Calculations on the etch step (*Si)2(*SiF)Si• + SF6(g) → (*Si)2(*SiF)SiF + SF5(g) (the dangling bond taking F from SF6) on Si(100)-(2×1), with one F on each dimer atom (1.18 nm² cell) with HSE06-D3(BJ)//r2SCAN+rVV10 with a ωB97M-V cluster correction (remark: not checked against measurements) yield a pre-reaction adsorption energy, negative for a bound state of -0.23 eV and an energy change of reaction, separated reactants to products after desorption of -1.28 eV.